First-principles data

Formula & Space group & Case & Method & Remark & Result \\
\hline
the gas-phase protolysis Nb(NH2)3Cl2 + NH3 → Nb(NH2)4Cl + HCl & - & - & ωB97X-D3(BJ) & - & Nb-Cl distance (reacting bond in the first reactant) 2.31 Å; Nb-Cl Mayer bond order (reacting bond in the first reactant) 0.98; Hirshfeld charge on the Nb in the first reactant 0.84 e; H-N distance (reacting bond in the second reactant) 1.01 Å; H-N Mayer bond order (reacting bond in the second reactant) 1.00 \\
amorphous GaZnO_x (Ga/Zn = 2/1) & - & Zn atom (with a share of the trapped electrons; neighbours O at 1.95, 1.98 and 2.03 Å; nearest metal Zn at 2.45 Å; 2.58 Å from the defect) at interstitial H (charge -1; as a hydroxyl; nearest metals Zn at 2.3 Å, Ga at 2.4 Å, Ga at 2.5 Å, Zn at 2.6 Å and Ga at 3.3 Å) & LAK on r2SCAN geometries & such values missed their lab check; a learned potential made the glass; it may ionize in a larger cell; metals trap two of the electrons & quadrupole coupling C_Q of ⁶⁷Zn 13.9 MHz; field-gradient asymmetry η 0.29 \\
hexagonal ZnO (zinc oxide) & P6$_{3}$mc, hexagonal & wurtzite-type, equal biaxial tensile strain parallel to (10$\bar{1}$0), out-of-plane lattice parameter optimized & RPBE & past the first instability in r2SCAN & mean in-plane true stress (at 13% biaxial strain) 15.5 GPa; mean in-plane true stress (at 14% biaxial strain) 11.5 GPa \\
ferroelectric orthorhombic hafnium oxide & - & substitutional nitrogen on the oxygen site, 3-coordinate O site, mean O–Hf bond length 2.10 Å, spin-only moments 1 μB (charge +2) and 0 μB (charge +1), charge +2 in a higher-lying local minimum & HSE06 & such values missed their lab check & relaxation energy (charge +2, from the geometry of charge +1) 1.36 eV; Huang Rhys factor (charge +2, from the geometry of charge +1) 38; effective phonon energy (charge +2, along the +2/+1 configuration coordinate) 31 meV; relaxation energy (charge +1, from the geometry of charge +2) 1.43 eV; Huang Rhys factor (charge +1, from the geometry of charge +2) 39; effective phonon energy (charge +1, along the +2/+1 configuration coordinate) 32 meV \\
wurtzite gallium nitride & - & substitutional aluminum on the gallium site adjacent to substitutional manganese on the gallium site, charge +1, spin 3/2, about C1 symmetry, nucleus: N with 1 Mn at 1.88 Å and 3 Ga at 2.00 to 2.01 Å, 1.88 Å from the atom with the most spin & r2SCAN on HSE06 geometries & - & quadrupole coupling eQVzz/h of ¹⁴N 1.16 MHz; net spin on the atom (in its Voronoi cell) -0.044 electrons \\
Al–As bond cleavage in Al(OH)$_{2}$(H$_{2}$O)-AsH$_{2}$ (a cluster model of AlAs) by OH⁻ in aqueous solution & - & microsolvated by 3 additional H2O, c(etchant) = 1 mol/L, bond hydrolysis & r2SCAN-D4/SMD//B3LYP-D4 & this method missed its lab check; in ωB97M-V/SMD it lies below a neighboring minimum, so is no barrier from that side; includes the metal's uptake of water; the metal may hold too few waters & Gibbs energy of the second transition state relative to the separated reactants (H transfer, 25 °C) -74.4 kJ/mol \\
amorphous SiO2 with 4.1 OH per nm² & - & reaction O-H* + O-NbCl4* → (O)2NbCl3* + HCl (later ligand exchange; following O-H* + NbCl5 → O-NbCl4* + HCl; the grafted Nb is bonded to one O and one OH of the surface), 1.45 nm² cell & r2SCAN+rVV10 & this method missed its lab check on barriers; a higher saddle may lie on the way; one patch of a glass that a learned potential made & activation barrier 0.58 eV; reverse barrier (from the adsorbed products) 0.13 eV; overall barrier (largest rise from any state to a later one, desorption included) 0.89 eV \\
SiC & F-43m & in tension along [210], other stresses relaxed & r²SCAN & - & distance between the Si-C neighbours that the load stretches most (at 0% tensile strain) 1.886 Å; distance between the Si-C neighbours that the load stretches most (at 1% tensile strain) 1.892 Å; distance between the Si-C neighbours that the load stretches most (at 2.5% tensile strain) 1.904 Å; distance between the Si-C neighbours that the load stretches most (at 5% tensile strain) 1.923 Å; distance between the Si-C neighbours that the load stretches most (at 7.5% tensile strain) 1.946 Å; distance between the Si-C neighbours that the load stretches most (at 10% tensile strain) 1.970 Å \\